DFT results

With transition-state theory on rev-vdW-DF2//r²SCAN+rVV10, we obtain for the reaction [C6H6N]* + HfCpCl3 → Cl* + [C6H6N]Hf(C5H5)Cl2 (HfCpCl3 = trichloro(cyclopentadienyl)hafnium) at a full inhibitor layer of aniline (bound by aniline + OH* → C6H6N* + H2O; 4.2 per nm²), less one molecule per cell, on a-HfO2 slab with 6.7 surface OH per nm² (1.19 nm² slab cell, gas phase at 10 Pa) (remark: not checked against measurements; from a constrained structure, not a true saddle; one patch of a glass that a learned potential made; with estimated vibrations) an activation energy of the reaction from the adsorbed state, from the local Arrhenius slope at 250 °C of 0.85 eV, a lg(k/s⁻¹) for the reaction starting from the adsorbed state, 250 °C of 3.7 and a log10 of the reactive sticking coefficient at 250 °C of -9.0.
With transition-state theory on optB88-vdW//r²SCAN+rVV10, we obtain for the reaction ZrCp(NMe2)3 → C11H22N3Zr* + H* (by C-H scission; ZrCp(NMe2)3 = (cyclopentadienyl)tris(dimethylamido)zirconium) at a full inhibitor layer of (dimethylamino)trimethylsilane (bound by SiMe3(NMe2) → SiC5H14N* + ½ H2; 2.0 per nm²) on clean W(110) surface (1.48 nm² slab cell, gas phase at 10 Pa) (remark: not checked against measurements; with estimated vibrations) an activation energy of the reaction from the adsorbed state, from the local Arrhenius slope at 250 °C of 1.50 eV, a lg(k/s⁻¹) for the reaction starting from the adsorbed state, 250 °C of -6.5 and a log10 of the reactive sticking coefficient at 250 °C of -17.0.